Computed values

1. Pd15RhY4 [P4/mmm, no. 123]: r2SCAN meta-GGA mass per unit volume 10.23 g/cc, signed distance to the hull of all other phases (positive above) 43 meV per atom, E_coh 4.84 eV/atom, electronic DOS g(E_F) 0.62 per eV per atom
2. MoCa2H6 [Fm-3m, no. 225]: r2SCAN meta-GGA mass per unit volume 2.95 g/cc, signed distance to the hull of all other phases (positive above) 71 meV per atom, E_coh 3.02 eV/atom
3. Hf3TaWSi3N [P6322]: r2SCAN meta-GGA mass per unit volume 12.28 g/cc, signed distance to the hull of all other phases (positive above) -11 meV per atom, E_coh 6.98 eV/atom, electronic DOS g(E_F) 0.59 per eV per atom
4. Al4Hg [R-3m, no. 166]: r2SCAN meta-GGA mass per unit volume 5.75 g/cc, signed distance to the hull of all other phases (positive above) 90 meV per atom, E_coh 2.88 eV/atom, electronic DOS g(E_F) 0.37 per eV per atom
5. TiPdO3 [R-3, no. 148]: r²SCAN+U mass per unit volume 5.92 g/cc, signed distance to the hull of all other phases (positive above) 215 meV per atom
6. Zn3Ni13Tm6 [C2/m, no. 12], spin-paired calculation: r2SCAN meta-GGA mass per unit volume 9.73 g/cc, electronic DOS g(E_F) 0.46 per eV per atom
7. V4Ti2C5 [P3_112, no. 151]: r2SCAN meta-GGA mass per unit volume 5.38 g/cc, signed distance to the hull of all other phases (positive above) 7 meV per atom, E_coh 6.78 eV/atom, electronic DOS g(E_F) 0.28 per eV per atom
8. WAl3 [I4/mmm]: r2SCAN meta-GGA mass per unit volume 7.37 g/cc, signed distance to the hull of all other phases (positive above) 77 meV per atom, E_coh 4.81 eV/atom, electronic DOS g(E_F) 0.60 per eV per atom
9. TiAlLa3S7 [P6_3, no. 173]: r2SCAN meta-GGA mass per unit volume 4.27 g/cc, signed distance to the hull of all other phases (positive above) 0 meV per atom, E_coh 5.53 eV/atom
10. ordered Hf0.5Zr0.5I4 [P2, no. 3]: r2SCAN meta-GGA mass per unit volume 4.83 g/cc, signed distance to the hull of all other phases (positive above) 1 meV per atom, E_coh 3.28 eV/atom
11. Ti3Au4O8 [R-3m, no. 166]: r2SCAN meta-GGA mass per unit volume 9.06 g/cc, signed distance to the hull of all other phases (positive above) 117 meV per atom, E_coh 5.25 eV/atom
12. Al5Mg3BiTe9 [P1, no. 1]: r²SCAN+rVV10 mass per unit volume 4.49 g/cc, signed distance to the hull of all other phases (positive above) 8 meV per atom, E_coh 3.38 eV/atom